First-principles data

tetragonal Al4IrRh [P4/mmm], Ru substituting for Rh, site fraction 1/4
functional: MACE-MPA-0 (machine-learned potential)
substitution energy: 0.42 eV

trigonal Al4As6BIn [P3m1], S substituting for As (site 4 of 6), site fraction 1/24
functional: HSE06
remark: doubtful: it includes the strain energy of another functional's geometry
substitution energy: 0.53 eV

rhombohedral Fe3IrSi4 [R3], Ge substituting for Si (next to 6 Fe, 1 Ir and 6 Si), site fraction 1/16
functional: BEEF-vdW
substitution energy: 0.90 eV

tetragonal Al2GaMgZn [I4mm], In substituting for Al, site fraction 1/10
functional: HSE06
substitution energy: 0.38 eV

Sr3V2O8 [R-3m], Ce substituting for Sr (6-fold site), 1 in 6
functional: PBEsol
substitution energy: 0.75 eV

tetragonal AlCo2Ge [P4/mmm], In substituting for Ge, site fraction 1/8
functional: OFR2
remark: doubtful: it includes the strain energy of another functional's geometry
substitution energy: 0.08 eV

tetragonal IrMgZn2 [I4/mmm], Pt substituting for Ir, site fraction 1/9
functional: HSE06
substitution energy: -1.07 eV

orthorhombic ordered InAs0.75Sb0.25 [Pmm2], S substituting for As (site 2 of 2), site fraction 1/12
functional: HSE06
remark: doubtful
substitution energy: 0.28 eV

orthorhombic Au2BaMg5 [Immm], In substituting for Mg (2-fold site), site fraction 1/20
functional: optPBE-vdW
substitution energy: -0.04 eV

tetragonal Cu2LaLuO2Se2 [P4mm], P substituting for Se (site 2 of 2), site fraction 1/8
functional: SevenNet-0 (machine-learned potential)
substitution energy: 0.94 eV

hexagonal La2LuO6Sc [P-6m2], S substituting for O (next to 3 Lu), site fraction 1/24
functional: r2SCAN
substitution energy: 3.24 eV

orthorhombic BaLa2Te4 [Cmcm], As substituting for Te (next to 2 Ba and 2 La), site fraction 1/16
functional: MACE-MPA-0 (machine-learned potential)
substitution energy: 1.55 eV

trigonal Se3Te3TiZr2 [P3m1], P substituting for Se (site 3 of 3), site fraction 1/12
functional: PET-OMAD-S (machine-learned potential)
remark: doubtful: it includes the strain energy of another functional's geometry
substitution energy: 1.59 eV

tetragonal Hg2STe2Zn [I-4m2], Cl substituting for S, site fraction 1/5
functional: MS-B86bl
remark: doubtful: it includes the strain energy of another functional's geometry
substitution energy: -0.31 eV

hexagonal Al3Ir2La [P6/mmm], Y substituting for La, site fraction 1/6
functional: MACE-MPA-0 (machine-learned potential)
substitution energy: -0.19 eV

V3Cr4 [R-3], Mn substituting for Cr (next to 8 Cr), 1 in 16
functional: PET-OMat-S (machine-learned potential)
substitution energy: -0.23 eV